## cuprite-type silver oxide, (110) facet
DFT (r2SCAN) results
remark: perhaps lowered by a distortion
surface energy σ: 0.5 J/m^2

## LiMgGeO2(BO3) (Pbam)
DD-RSH-CAM with spin-orbit coupling results
computed excess of the smallest direct bandgap over the fundamental bandgap at the DD-RSH-CAM level: 0.00 eV

## RbKAl2Ta2O6F6 (Cm)
DFT (r2SCAN) results
ΔEf: -3.4 eV/atom

## NaCa3La3Cd6As6Se5 (P3m1)
DFT (r2SCAN) results
ΔEf: -1.3 eV/atom

## CeYN2 (R-3m)
DFT-PBEsol results
shear modulus G: 100 GPa
Young's modulus E: 251 GPa

## Pt3CuAg2 (P-3m1)
r²SCAN+rVV10 results
ρ_calc: 15.94 g/cm3
E_hull (compound itself excluded from the hull): 5 meV/atom
E_coh per atom: 4.91 eV/atom
DOS at the Fermi level: 0.38 per eV per atom

## Na12Li3CuMg4Mo12O48 (R-3)
DFT (r2SCAN) results
computed bandgap: 1.7 eV

## HAsO3 (P-1)
r²SCAN+D4 results
average volume per atom: 9 Å³/atom